Computed values

When cyclo[C(CC)CCH(O)CHCHCH](ads) + O(ads) → cyclo[C(CC)CCH(O)CCHCH](ads) + OH(ads) on Mo(111) is calculated with harmonic transition-state theory on optB88-vdW//rev-vdW-DF2 (remark: the same calculation in rev-vdW-DF2 missed its lab check on barriers), the 200 °C forward rate constant per site at unit coverages, log10(k/s⁻¹) is -5.7, the 300 °C forward rate constant per site at unit coverages, log10(k/s⁻¹) is -2.5, the 400 °C forward rate constant per site at unit coverages, log10(k/s⁻¹) is -0.2 and the log10 k_b (s⁻¹ per site, unit coverages) at 300 °C is 5.5.

We ran harmonic transition-state theory on RPBE//rev-vdW-DF2 on *SiHN(C(CH3)(NCH3))(CH3) → *Me-amd + *SiH over Ru(0001) (Me-amd: N,N'-dimethylacetamidinate) and found that its log10 k_fwd (s⁻¹) at 200 °C is 12.8, its log10 k_fwd (s⁻¹) at 300 °C is 13.0, its log10 k_fwd (s⁻¹) at 400 °C is 13.1 and its log10 k_b (s⁻¹ per site, unit coverages) at 300 °C is 8.5.